Formula; Space group; Theory; Bulk modulus B_0 [GPa]
orthorhombic MoGaB (molybdenum gallium boride); Cmcm; r2SCAN; 226
triclinic UV2O7(SeO3); P-1; r2SCAN+rVV10; 40
tetragonal Ta5As4 (tantalum arsenide); I4/m; r2SCAN; 137
rhombohedral Ti14W4B4C17; R-3m; r2SCAN; 287
VW8O25; P-1; r2SCAN; 168
Y2GaRhW2O12; P21; r2SCAN; 183
In2VO5; Pna21; r2SCAN+U; 185
triclinic BeGa23Nb5PO48; P1; r2SCAN; 170
monoclinic TiGe2F8; C2/c; r2SCAN+U+rVV10; 21
rhombohedral YSbI6; R3; r2SCAN+rVV10; 12
cubic Ti3Co4Be7Si (titanium cobalt beryllium silicide); Fm-3m; r2SCAN; 172
Y5Ni2; C2/c; r2SCAN; 55
hexagonal MnHf2N4 (manganese hafnium nitride); P6_3/mmc; r2SCAN; 233
tetragonal CaRuSb (calcium ruthenium antimonide); P4/nmm; r2SCAN; 74
monoclinic LaAuI2 (lanthanum gold iodide); C2/m; r2SCAN+rVV10; 25
orthorhombic Re2O7 (rhenium oxide); P2_12_12_1; r2SCAN; 18
tetragonal Co3PdTe4 (cobalt palladium telluride); P-42m; r2SCAN+rVV10; 35
YAg8Al4; I4/mmm; r2SCAN; 101
rhombohedral Ni5Nb3O12 (nickel niobium oxide); R3; r2SCAN+U; 191
orthorhombic LiNiCuZnSb2; I2_12_12_1; r2SCAN+rVV10; 88
tetragonal TlPd2O4 (thallium palladium oxide); I4_1/a; r2SCAN; 138
hexagonal Cu2SiO3; P6_3/m; r2SCAN; 57
KRh2P2; I4/mmm; r2SCAN; 61
cubic Ca4IrIn intermetallic; F-43m; PBEsol; 38
hexagonal LaCu9Cd2 intermetallic; P6_3/mmc; r2SCAN; 113
rhombohedral ordered MgHf0.5Zr0.5N2; R-3m; r2SCAN; 193
orthorhombic TiMoN2 (titanium molybdenum nitride); Pnma; r2SCAN; 332
trigonal Ca2LaN2 (calcium lanthanum nitride); P-3m1; r2SCAN+rVV10; 50
tetragonal Hf3TiPoTe; P4mm; LDA; 60
orthorhombic AsO2; Pnma; r2SCAN+rVV10; 44
orthorhombic Pd6Hg2Sb (palladium mercury antimonide); Cmmm; r2SCAN; 140
hexagonal Li2Zr3Sn3N (lithium zirconium tin nitride); P6_3/mcm; PBEsol; 97